Calculations on Hf3SeS5 (P31m) with HSE06 (remark: doubtful: it includes the strain energy of another functional's geometry) yield an energy of mixing from HfSe2 and HfS2 in the P-3m1 structure of 0.400 meV/atom.